Formula; Case; Functional; Remark; Result
amorphous InGaZnO4; "O atom (bonded to 1 In, 1 Ga and 2 Zn; 3.28 Å from the defect) at interstitial H (charge -1; as H on metal; nearest metals Zn at 1.7 Å, Zn at 1.8 Å, Ga at 3.0 Å, Ga at 3.0 Å and Zn at 3.2 Å)"; LAK on r2SCAN geometries; "such values missed their lab check; a learned potential made the glass; usually not the lowest form at this charge; the sign means little, as η is near 1"; NQCC C_Q for ¹⁷O -2.88 MHz
amorphous In-Ga-Zn oxide (In:Ga:Zn = 5:1:6); Zn atom (bonded to 4 O at 1.89 to 1.99 Å) (the higher in coupling of 2 such), defect-free, quenched sample 3; r2SCAN with semicore states; "such values missed their lab check; a learned potential made the glass"; ⁶⁷Zn quadrupole coupling constant (C_Q) 24.7 MHz